Formula	System	Functional	Remark	Trap charge state in equilibrium with EF at Ev of 4H-SiC [e]	Defect charge state with the Fermi level at the conduction band edge of 4H-SiC [e]
an O vacancy with added H and OH near the interface of nitrided SiO2 on the polar faces of 4H-SiC	0.9 Å into the amorphous SiO2 from interface 1, the Si face, (0001), of 4H-SiC against nitrided SiO2	hybrid DFT (HSE06)	one site in one model; shallow levels aren't counted; a lower structure may be missing	2	0.00
interstitial oxygen close to the interface of Al2O3 with the (0001) face of 4H-SiC	0.5 Å past interface 2 into amorphous Al2O3 on the 4H-SiC(000-1) C face, bonds to 3 Al when charged 0, to 4 Al when charged -2	DFT (r2SCAN)	one site in one model; shallow levels aren't counted; includes a wider rearrangement of the stack; the defect moves or rebonds away from this site; its depth differs with its charge	0.00	-2